Computed values

Calculations on the point defect F_i in GaP (in the q = -1 charge state) with HSE06 yield an isotropic on-site force constant of F of 4.4 eV/Å².

With PBEsol, we obtain for the point defect F_As in cubic BAs [F-43m] (off-site F, q = -1, total spin moment 1 μ_B) an on-site spring constant k_min of fluorine in the most compliant direction of 2.6 eV/Å², a F self-force constant in the principal direction of intermediate stiffness of 2.9 eV/Å² and an on-site spring constant k_max of fluorine in the direction of greatest stiffness of 26.0 eV/Å².